Calculated properties

CdGeAs$_4$P$_2$ (P$\bar{6}$m2) / GGA-PBE / density of states within about 0.2 eV of the Fermi energy: 0.418 states/eV per atom
Ti$_3$Mo$_3$Al$_4$ (Amm2), applied [001]–[100] shear of +1.12% / r2SCAN meta-GGA / density of states within about 0.2 eV of the Fermi energy: 0.368 states/eV per atom
Mn$_2$P (P$\bar{6}$2m) / GGA-PBEsol / density of states within about 0.2 eV of the Fermi energy: 0.871 states/eV per atom / spin polarisation of the electronic states near the Fermi level: 46.08 % / maximum spin magnetic moment on a single atom: 2.429 μB [expt.: ordered moment 1.68 μB (hexagonal, for Mn, 4.2 K, Mn II site)]
IrCoAl4 (Cmmm), +1.5% uniaxial strain along [100] / AM05 / density of states within about 0.2 eV of the Fermi energy: 0.425 states/eV per atom